Simulation summary

TiAl3-type Pd3Ta, platinum substituting for palladium (site 2 of 2), 1 out of 27
functional: r2SCAN
electronic DOS in a window of about ±0.4 eV centered on the Fermi energy: 0.366 states/eV per atom

In5P3As2 [C2]
functional: SevenNet-l3i5+D3(BJ) (machine-learned potential)
volume: 26.8 Å³ per atom

Al5As3In2P4 [R3m, rhombohedral], neutral phosphorus-on-aluminum antisite defect (site 1 of 5), 42 atoms per supercell, pure elements as reference
functional: PBEsol
formation energy E_f: 2.67 eV

HfZrCSi [P4/mmm], (110) surface, 7.5 Å film
functional: HSE06
electronic DOS in a window of about ±0.2 eV centered on the Fermi energy: 0.201 states/eV per atom

C4HfSiTi2 [P3m1, trigonal]
functional: PBEsol
theoretical widest gap in the density of states around E_F: 0.568 eV
theoretical HOMO-LUMO gap: 0.568 eV

C3Cr2Ti2 [R-3m, rhombohedral]
functional: r2SCAN
remark: without LO-TO splitting
highest phonon wavenumber at q = 0 (without LO–TO splitting): 706 1/cm

Pt3NiSe8 [R-3m]
functional: r2SCAN+D3(BJ)
electronic DOS in a window of about ±0.4 eV centered on the Fermi energy: 0.192 states/eV per atom

Al5P2AsSb2 [Imm2]
functional: HSE06
unit-cell edge length a: 4.091 Å
cell parameter along the b axis: 20.48 Å
c: 5.780 Å

ordered Ba0.75Ca0.25F2 [I4/mmm, tetragonal], neutral calcium-on-barium antisite defect (site 1 of 2), 24 atoms per supercell, pure elements as reference
functional: HSE06
remark: doubtful: it includes the strain energy of another functional's geometry
formation energy E_f: 0.31 eV

C2TaZr [P3m1, trigonal], hafnium substituting for tantalum (site 2 of 3), 1 out of 9
functional: r2SCAN
unit-cell edge length a: 3.242 Å
c: 15.92 Å
mean dopant-site bond length (CN = 6): 2.288 Å
relative change in volume per atom: 0.641 %

TiMoSi [P31m], Nb substituting for Ti, 1 in 9
functional: HSE06
substitution energy: 0.03 eV

Ac2At2Sn, arsenic substituting for tin in a sheet, 1 out of 7
functional: optB86b-vdW
theoretical widest gap in the density of states around E_F: 0.411 eV
theoretical HOMO-LUMO gap: 0.000 eV

Br2CoO3Sb2 [P-1, triclinic], 2D form, 2-layer-thick film
functional: r2SCAN
remark: not the ground state
electron affinity: 3.98 eV

Sn5Te6 [C2/m, monoclinic], (110) surface plane, slab thickness = 18.6 Å
functional: v2-sregTM
vacuum work function: 4.70 eV

Hf2Te6Ti [R-3, rhombohedral], 2D form, 2-layer-thick film
functional: PBEsol
remark: doubtful
vacuum work function: 4.83 eV

CuPt3, (110)-oriented film, approximately 10 Å thick, {100} in cubic notation, with palladium replacing the outermost platinum
functional: HSE06
theoretical band gap: 0.00 eV

As2CuY2, (11-20)-oriented film, thickness: approx. 8 Å, indexing: ordered cell
functional: LDA
electronic DOS in a window of about ±0.2 eV centered on the Fermi energy: 0.573 states/eV per atom

Pt4Sr3Zn4 [C2/m, monoclinic]
functional: r2SCAN+SOC
electronic DOS in a window of about ±0.4 eV centered on the Fermi energy: 0.344 states/eV per atom

Na4AgI5 [R-3m], neutral I vacancy (site 1 of 3), 30-atom cell, from the pure elements
functional: r2SCAN+rVV10
remark: doubtful: it includes the strain energy of another functional's geometry
formation energy E_f: 4.23 eV

Ca6RuO8 [I4/mmm], neutral O vacancy (5-fold site), 30-atom cell
functional: BEEF-vdW
total spin magnetic moment of the cell: 4 μB
maximum site-projected spin moment: 1.809 μB

HgO [P3221, trigonal], germanium substituting for mercury, 1 out of 12
functional: r2SCAN+rVV10
remark: doubtful
substitution energy: -1.86 eV

CsHg [P-1, triclinic], zinc substituting for mercury (9-fold site), 1 out of 16
functional: r2SCAN
electronic DOS in a window of about ±0.4 eV centered on the Fermi energy: 0.709 states/eV per atom

TiNb3S8 [P-3m1]
functional: GFN1-xTB (tight binding)
remark: doubtful: it relaxed to a cell whose proportions differ from the given one's by over 8%
single-crystal elastic constant C33: 163.5 GPa
single-crystal elastic constant C44: 16.98 GPa
maximum phonon frequency at Γ (simulation cell): 356.8 1/cm
mixing energy relative to TiS2 and NbS2 in the P-3m1 structure: 17.53 meV atom⁻¹
Poisson's ratio (Voigt–Reuss–Hill average): 0.293

Pd2Ti [I4/mmm, tetragonal], vanadium substituting for palladium, 1 out of 18
functional: HSE12
electronic DOS in a window of about ±0.4 eV centered on the Fermi energy: 0.343 states/eV per atom
spin polarization near the Fermi level: 0.16 %
total spin magnetic moment of the cell: 3.178 μB
maximum site-projected spin moment: 2.501 μB